First-principles data

crystal, symmetry, theory, result
SnAu₄Pd₃, P4mm, DFT (r2SCAN), mass density 15.08 g/cm^3; formation energy ΔE_cp relative to the most competing phases 26 meV per atom; atomization energy per atom 3.88 eV/atom; DOS(E_F) 0.22 per eV per atom
N₃S₄Cl, P2₁/m, r2SCAN+D4, mass density 2.07 g/cm^3; formation energy ΔE_cp relative to the most competing phases 412 meV per atom
Ho2CuGe4O12, P-1, DFT (r2SCAN), mass density 5.86 g/cm^3; formation energy ΔE_cp relative to the most competing phases 27 meV per atom
Ti₅Te₄, I4/m, DFT (r2SCAN), mass density 6.38 g/cm^3
Ga₃NbMg₃, R3̄m, DFT (r2SCAN), mass density 4.58 g/cm^3; formation energy ΔE_cp relative to the most competing phases 165 meV per atom; atomization energy per atom 2.94 eV/atom; DOS(E_F) 0.28 per eV per atom
NaInSe2, R-3m, DFT (r2SCAN), mass density 5.10 g/cm^3; formation energy ΔE_cp relative to the most competing phases -45 meV per atom; atomization energy per atom 3.14 eV/atom
Ta₂HfUC₄, P6₃/mmc, DFT (r2SCAN), mass density 13.98 g/cm^3; formation energy ΔE_cp relative to the most competing phases -7 meV per atom; atomization energy per atom 8.05 eV/atom; DOS(E_F) 0.47 per eV per atom
LiVCl3, Cmcm, DFT (PBE), mass density 2.02 g/cm^3; atomization energy per atom 3.61 eV/atom